Computed values

OH-terminated α-cristobalite SiO2(101) bearing 4.9 single Si–OH groups per square nanometer, surface O atom (bonded to Si, and to Al of the adsorbate; 0.3 Å below the adsorbate-free surface's top heavy atom) beside the adsorbed product of the step O-SiMe3* + Al2Me6 → O-Al2Me5* + SiMe4 (earlier: SiMe3(NMe2) binds at O-H and loses NMe2 as HNMe2), 0.61 nm⁻² coverage / HSE06 ΔSCF on r²SCAN+rVV10 geometries (remark: its lab check passed, but had no case like this; the product may have lower forms) / core-level O 1s binding energy (from the vacuum level of the adsorbate-free surface, calibrated to one measured line): 536.61 eV / core-level O 1s binding-energy shift (relative to the substrate's own line): -1.35 eV
bare amorphous InGaZnO4, N atom (bonded to 2 C and Sn, and to Zn of the surface) of intact adsorbed Sn(NMe2)4, coverage 0.86 per nm² / r²SCAN ΔSCF on r²SCAN+rVV10 geometries (remark: not checked against measurements; one small patch, and a learned potential made the glass) / core-level N 1s binding-energy shift (relative to N bonded to 2 C and Sn in gaseous Sn(NMe2)4): 1.27 eV / initial-state part of the N 1s shift (relative to N bonded to 2 C and Sn in gaseous Sn(NMe2)4): 2.59 eV / final-state (screening) part of the N 1s shift (relative to N bonded to 2 C and Sn in gaseous Sn(NMe2)4): -1.32 eV
free-standing (111) slab of polar orthorhombic (Pca21) HfO2 with 4 cation layers, c-axis polarization, per 45 Å² cell: 1 extra OH⁻ on the positive side, 1 extra H⁺ on the negative side / r²SCAN on r²SCAN+rVV10 geometries (remark: not checked against measurements; sensitive to the arrangement of H) / vacuum level at the polarization's positive face minus that at its negative face: 0.43 eV
Ru(0001) surface with a 1/4 ML p(2×2) oxygen adlayer in hcp hollow sites, surface Ru atom (bonded to 2 O and 9 Ru, and to Ti of the adsorbate; 1.3 Å below the adsorbate-free surface's top heavy atom) beside the adsorbed product of the step TiCl4 → TiCl3* + Cl*, 0.99 nm⁻² coverage / r²SCAN ΔSCF on r²SCAN+rVV10 geometries (remark: its lab check passed, but had no case like this; the product may have lower forms) / core-level Ru 3d5/2 binding energy (from the Fermi level, calibrated to one measured line): 279.96 eV / core-level Ru 3d5/2 binding-energy shift (relative to the substrate's own line): -0.04 eV / initial-state part of the Ru 3d5/2 shift (relative to the substrate's own line): 0.02 eV / final-state (screening) part of the Ru 3d5/2 shift (relative to the substrate's own line): -0.06 eV
H at the Σ9 (221)[1-10] symmetric tilt grain boundary in bcc Mo, one solute atom per 0.89 nm² / r2SCAN (remark: not checked against measurements) / free-surface segregation energy from an interstitial site in bulk Mo (negative if bound) (solute at its most stable site on either fracture surface): -1.45 eV
free-standing α-Al2O3(0001) slab (corundum, R-3c) with 8 cation layers, NH3 adsorbed on both surfaces at 1 per 20 Å² each, indexed to lattice parameters 4.8, 4.8 and 13.0 Å / r²SCAN+rVV10 (remark: not checked against measurements) / effective coordination number in cation layer 1 (counted from the surface, mean of both faces): 4.7 / effective coordination number in cation layer 2 (counted from the surface, mean of both faces): 5.9 / effective coordination number in cation layer 3 (counted from the surface, mean of both faces): 5.8 / effective coordination number in cation layer 4 (counted from the surface, mean of both faces): 5.8
aluminum nitride (AlN) in P63mc, ordered substitutional alloy with C occupying 1/8 of the N sites, wurtzite structure, neutral Al8N7C cell of symmetry Cm, in shear on (10-10) along [-12-10], other stresses relaxed / RPBE (remark: the magnetic moment jumps along the path; the cell distorts with no load, and only one orientation of that was followed) / true shear stress (at 21% shear strain): 14.7 GPa / true shear stress (at 22.8% shear strain): 14.9 GPa / true shear stress (at 24.5% shear strain): 14.7 GPa / true shear stress (at 28% shear strain): 12.1 GPa
gaseous CNMe, name: methyl isocyanide / CCSD(T)//ωB97X-D3(BJ) (remark: not checked against measurements; the ion is at best metastable) / anion vertical detachment energy (the anion is in loosely held pieces): 4.02 eV
Co(0001) bearing 4.8 terrace Br per nm², etch step *CoBr + *Br → CoBr2(g) (the Co is an adatom, and takes Br from the terrace), 0.84 nm² slab cell / r²SCAN+rVV10 (remark: not checked against measurements; the product is barely a minimum) / reaction energy (to the adsorbed products, before desorption): 0.01 eV
short-circuited IrAl(110)/Hf0.5Zr0.5O2(001)/IrAl(110) capacitor with a ferroelectric Pca2_1 film, tFE = 8 cation layers, ordered alloy, IrAl (CsCl type) strained to match the FE, single domain, abrupt electrode/FE interfaces, P = 0 for cubic fluorite / RPBE on r²SCAN+rVV10 geometries (remark: the same calculation in r2SCAN+rVV10 missed its lab check; includes any change in the interface's bonding) / change in the electron barrier on polarization switching (pointing away from the electrode minus toward it): -0.01 eV
rutile tin(IV) oxide, Er on the Sn site / r2SCAN / unpaired electrons outside 4f shells (charge 0): 1 / unpaired electrons outside 4f shells (charge -1): 0.0
H/Si(001)-(2×1), H-covered everywhere but the reaction site, reaction P(SiH3)3(g) → P(SiH3)2* + SiH3* (dissociative adsorption) at the two atoms of one dimer (bare Si and bare Si), in-plane supercell area 2.36 nm² / r²SCAN+rVV10 (remark: this method missed its lab check on barriers) / activation barrier (from the adsorbed state): 0.25 eV / transition-state energy (relative to the separated reactants): -1.15 eV / reverse barrier: 1.50 eV
slab model of the tetragonal Hf0.5Zr0.5O2 (112) surface (P42/nmc, free-standing, 8 cation layers), indexing cell 3.6 × 3.6 × 5.2 Å, alternate-plane Hf/Zr order, substitution per face: 1 NH for O per 37 Å² / LDA on r²SCAN+rVV10 geometries (remark: not checked against measurements; it may have no barrier to the lower form; only metastable) / surface energy (mean of both faces, relative to the crystal and free NH3 and H2O at 0 K): 2.24 J/m² / energy relative to the bulk monoclinic (P21/c) phase and free NH3 and H2O at 0 K: 726.7 meV per cation
beta-silicon nitride, Zn_Si, total spin moment of 1 μB in the +1 charge state and 2 μB in the 0 charge state / HSE06 (remark: the spin is unsure) / mass-weighted displacement ΔQ between the charge states (+1/0): 3.98 amu^½ Å / largest displacement of an atom between the charge states (+1/0): 0.73 Å
amorphous indium gallium zinc oxide with an atomic ratio of In:Ga:Zn = 1:1:4, O atom (bonded to 1 In and 3 Zn; 3.92 Å from the defect) at an O vacancy holding two H (charge +2; as one H on metal and a hydroxyl; the missing O was bonded to 4 Zn; nearest metals Zn at 2.0 Å, Zn at 2.3 Å, Zn at 2.3 Å, Zn at 2.3 Å and Zn at 3.5 Å) / r2SCAN (remark: not checked against measurements; a learned potential made the glass; without the cell's charged background, about 0.2 eV higher per unit of positive charge; with the core hole its sign may differ) / initial-state O 1s binding-energy shift (relative to its element's mean in the defect-free film): -0.21 eV / initial-state O 1s binding-energy shift (relative to the same atom without the defect): -0.07 eV
reaction Pt(MeCp)(CH3)* → Pt(CH3)* + (MeCp)* on Si-terminated PtSi(011) (axes b < a < c) / harmonic transition-state theory on optB88-vdW//rev-vdW-DF2 (remark: the same calculation in rev-vdW-DF2 missed its lab check on barriers; the saddle has no imaginary mode on a rigid slab) / log10 of the forward rate constant in s⁻¹ (200 °C): 12.3 / log10 of the forward rate constant in s⁻¹ (300 °C): 12.4 / log10 of the forward rate constant in s⁻¹ (400 °C): 12.5 / log10 of the backward rate constant in s⁻¹ (300 °C, per site at unit coverages): 9.3
a 6-atom Au cluster on graphene, lowest form found, unreacted with the surface / PBEsol (remark: the same calculation in r2SCAN+rVV10 missed its lab check) / binding energy per atom against isolated adatoms (positive if bound): 1.88 eV / energy per atom relative to the bulk metal: 1.45 eV / binding energy per atom against free atoms (positive if bound): 2.29 eV / energy to split into adsorbed clusters of 4 and 2 atoms: 2.17 eV / energy to split into adsorbed clusters of 3 and 3 atoms: 3.30 eV
isolated P⁰–Ta⁰ atom pair, spin-polarized (unrestricted), lowest state found / scalar-relativistic CCSD(T) (remark: unlike r2SCAN's) / net number of unpaired spins (1.4 Å apart): 2
gaseous Se(OH)(OiPr), name: hydroxo(isopropoxo)selenium / binary-encounter-Bethe (BEB) theory on Hartree-Fock orbitals with an ωB97M-V threshold (remark: not checked against measurements) / total electron-impact ionization cross section at 70 eV: 14.5 Å² / total electron-impact ionization cross section at 100 eV: 14.3 Å² / total electron-impact ionization cross section at 200 eV: 11.6 Å² / total electron-impact ionization cross section at 500 eV: 6.90 Å² / total electron-impact ionization cross section at 1000 eV: 4.20 Å²
YPd in Cmcm, (101) top surface, current in that plane and perpendicular to [10-1], single crystal with fully diffuse surfaces / r²SCAN + a Boltzmann size-effect model (remark: not checked against measurements; its bulk resistivity comes from a calculation that missed its lab check) / thin-film resistivity at 295 K (5 nm thick): 57.2 μΩ cm / thin-film resistivity at 295 K (10 nm thick): 41.7 μΩ cm / thin-film resistivity at 295 K (20 nm thick): 33.8 μΩ cm
ZrTiAs in I4/mmm, structure optimized with r2SCAN / LAK + Boltzmann transport with a constant mean free path (remark: the same calculation in r2SCAN missed its lab check; so anisotropic that a polycrystal's value can lie far from the mean) / ordinary weak-field Hall coefficient at 295 K (negative if electron-like) (field along a): 11.6 ×10⁻¹⁰ m³/C / ordinary weak-field Hall coefficient at 295 K (negative if electron-like) (field along c): 3.11 ×10⁻¹⁰ m³/C / ordinary weak-field Hall coefficient at 295 K (negative if electron-like) (averaged over directions): 8.80 ×10⁻¹⁰ m³/C
polar orthorhombic (Pca21) ZrO2 with Mg on 3.12% of the cation sites and compensating vacancies on 1.56% of the O sites, (001) thin film under -1% biaxial strain, one quasirandom Zr31MgO63 supercell / LDA (remark: not checked against measurements) / lattice constant a: 5.151 Å / lattice constant b: 4.964 Å / lattice constant c: 5.077 Å
the reaction Ta(CO)* → Ta* + CO* on Si-terminated TaSi2(10-12) / harmonic transition-state theory on r²SCAN+rVV10//rev-vdW-DF2 (remark: the same calculation in rev-vdW-DF2 missed its lab check on barriers; the surface itself rearranges) / log10 of the forward rate constant in s⁻¹ (200 °C): -1.6 / log10 of the forward rate constant in s⁻¹ (300 °C): 1.1 / log10 of the forward rate constant in s⁻¹ (400 °C): 3.0
Pt in Fm-3m, Ca on Pt's site at the top of the slip by 1/6[11-2] on (111) / RPBE on r²SCAN geometries (remark: not checked against measurements) / segregation energy (on the site nearest the fault plane, negative if bound): -0.211 eV